First-principles data

Task: estimate the HSE06 result for Zr2Fe2Al in Immm, orthorhombic (+1.5% axial strain in the [100] direction).
Answer: calculated band gap 0.00 eV

Task: estimate the HSE06 result for CsLaSTe in R3m.
Answer: calculated band gap 2.33 eV

Q: What does HSE06 give for AgBSeS in Cc (remark: doubtful: it relaxed to a cell whose proportions differ from the given one's by over 8%)?
A: The calculated band gap is 2.79 eV.

When MoC0.5 (alloy, β, hexagonal, P63/mmc) is measured, the band gap is 0 eV (a metal, no gap).
Q: What does PBEsol give for Mo2C in Pnnm, orthorhombic?
A: The calculated band gap is 0.00 eV.

As measured, unstrained Sb2Te3 (R-3m) has a band gap of 0.3 eV (300 K).
Q: What does WC give for tellurantimony (Sb2Te3) (+1.2% shear deformation between [1-100] and [11-20]) (remark: doubtful: the gap is so narrow that the bands may be crossed or inverted)?
A: The calculated band gap is 0.08 eV.

Task: estimate the HSE06 result for LaAlF6 in Fm-3m (remark: doubtful: two programs disagree under PBEsol).
Answer: calculated band gap 9.29 eV

Q: What does PBEsol give for LaBi2O4Br in P4/mmm (+1.6% uniaxial strain along [100])?
A: The calculated band gap is 0.96 eV.

Task: estimate the HSE06 result for GaB2As2Sb in P3m1, trigonal.
Answer: calculated band gap 1.00 eV

Q: What does PBEsol give for Mg3HgS4 in P-43m, cubic (under 3 GPa)?
A: The calculated band gap is 2.06 eV.

Q: What does AM05 give for Rb4SnPbAs4 in I222, orthorhombic?
A: The calculated band gap is 0.57 eV.

Task: estimate the PBEsol result for GaB2 in P6/mmm, hexagonal.
Answer: calculated band gap 0.00 eV

Task: estimate the HSE06 result for MgMn3SeSTe2 in Pm, monoclinic (same cell size and shape as MgCd3SeSTe2).
Answer: calculated band gap 1.56 eV